According to r2SCAN meta-GGA, Y5Rh2In4 (Pbam) has a dNN(Y–Rh) of 2.77 Å, a dNN(Rh–In) of 2.90 Å and a dNN(Y–In) of 3.19 Å.

At the r2SCAN+U level, Cs2PuV3F12 (No. 12) shows a dNN(V–F) of 1.98 Å, a dNN(Pu–F) of 2.29 Å and a dNN(Cs–F) of 2.93 Å.

At the r2SCAN+rVV10 level, RbInI3 (No. 2) shows a dNN(In–I) of 2.76 Å, a closest In–In contact distance of 2.76 Å and a dNN(Rb–I) of 3.70 Å.

At the r2SCAN meta-GGA level, CsAl2P5O16 (No. 7) shows a dNN(P–O) of 1.47 Å, a dNN(Al–O) of 1.83 Å and a dNN(Cs–O) of 3.08 Å.

According to r2SCAN meta-GGA, ScTiIr2 (No. 123) has a dNN(Ti–Ir) of 2.66 Å and a dNN(Sc–Ir) of 2.84 Å.

According to r2SCAN+rVV10, RbBiGeSe3 (P21/m) has a dNN(Ge–Se) of 2.45 Å, a dNN(Bi–Se) of 2.89 Å and a dNN(Rb–Se) of 3.46 Å.

According to r2SCAN meta-GGA, FePt5Ag2 (I4/mmm) has a dNN(Fe–Pt) of 2.70 Å, a closest Pt–Pt contact distance of 2.70 Å and a closest Ag–Ag contact distance of 2.80 Å.

According to r2SCAN meta-GGA, YbMnRhGe2 (I-4m2) has a dNN(Mn–Ge) of 2.48 Å, a dNN(Rh–Ge) of 2.48 Å and a dNN(Yb–Ge) of 3.11 Å.